Crystal, System, Method, Remark, Result
a-InGaZnO (In:Ga:Zn = 3:1:2), "O atom (bonded to 1 Ga and 3 Zn; 3.49 Å from the defect) at interstitial H (charge -1; as a hydroxyl; nearest metals Zn at 2.2 Å, In at 2.5 Å, In at 2.7 Å, Ga at 3.3 Å and Ga at 3.3 Å)", HSE06 on r2SCAN geometries, "such values missed their lab check; a learned potential made the glass; the structure isn't a minimum in HSE06; it may ionize in a larger cell; metals trap two of the electrons, and in HSE06 such forms are almost never as stable as charge +1; includes a lasting rearrangement of the glass", nuclear quadrupole coupling constant C_Q of ¹⁷O 3.51 MHz
amorphous In-Ga-Zn oxide (In:Ga:Zn = 10:1:1), "O atom (bonded to 3 In and 1 Zn; 3.74 Å from the defect) at an O vacancy (charge +2; the missing O was bonded to 3 In and 1 Zn; nearest metals In at 2.5 Å, In at 2.5 Å, In at 2.6 Å, Zn at 2.7 Å and In at 3.3 Å)", LAK on r2SCAN geometries, such values missed their lab check; a learned potential made the glass, nuclear quadrupole coupling constant C_Q of ¹⁷O -0.94 MHz
amorphous In-Ga-Zn oxide (In:Ga:Zn = 4:1:1), "O atom (bonded to 2 In and 2 Ga; 3.67 Å from the defect) at an O vacancy holding one H (charge +1; as H on metal; the missing O was bonded to 3 In and 1 Zn; nearest metals In at 2.0 Å, In at 2.2 Å, Zn at 2.3 Å, In at 2.4 Å and Zn at 3.2 Å)", HSE06 on r2SCAN geometries, such values missed their lab check; a learned potential made the glass, nuclear quadrupole coupling constant C_Q of ¹⁷O 3.56 MHz
a-InGaZnO (In:Ga:Zn = 5:1:6), "O atom (bonded to 1 In, 1 Ga and 2 Zn at 1.88 to 2.15 Å), sample 2, generated by quenching, no defect introduced", HSE06 on r2SCAN geometries, such values missed their lab check; a learned potential made the glass, nuclear quadrupole coupling constant C_Q of ¹⁷O 1.88 MHz
low-density a-InGaZnO4 (ρ = 5.53 g/cm³), "O atom (bonded to 1 In and 3 Zn; 2.77 Å from the defect) at an O vacancy (charge 0; the missing O was bonded to 2 Ga and 3 Zn; nearest metals Zn at 1.7 Å, Ga at 1.7 Å, Ga at 2.3 Å, Zn at 2.4 Å and Zn at 2.5 Å)", r²SCAN, such values missed their lab check; a learned potential made the glass, nuclear quadrupole coupling constant C_Q of ¹⁷O 1.85 MHz; quadrupole asymmetry parameter η 0.80
amorphous In-Ga-Zn oxide (In:Ga:Zn = 5:1:3), "O atom (bonded to 3 In and 1 Zn; 2.97 Å from the defect) at interstitial H (charge +1; as a hydroxyl; nearest metals Zn at 2.4 Å, In at 2.6 Å, Ga at 2.6 Å, In at 2.8 Å and In at 3.1 Å)", LAK on r2SCAN geometries, such values missed their lab check; a learned potential made the glass, nuclear quadrupole coupling constant C_Q of ¹⁷O 2.12 MHz
amorphous GaZnO_x (Ga/Zn = 1/5), "O atom (bonded to 4 Zn at 1.88 to 2.11 Å), sample 2, generated by quenching, no defect introduced", r²SCAN, "such values missed their lab check; a learned potential made the glass; the sign means little, as η is near 1", nuclear quadrupole coupling constant C_Q of ¹⁷O 2.01 MHz; quadrupole asymmetry parameter η 0.91
am-In2O3, "O atom (bonded to 4 In; 3.93 Å from the defect) at an O vacancy holding two H (charge +2; as one H on metal and a hydroxyl; the missing O was bonded to 4 In; nearest metals In at 2.1 Å, In at 2.5 Å, In at 2.8 Å, In at 2.9 Å and In at 3.5 Å)", r²SCAN, such values missed their lab check; a learned potential made the glass, nuclear quadrupole coupling constant C_Q of ¹⁷O -2.70 MHz; quadrupole asymmetry parameter η 0.88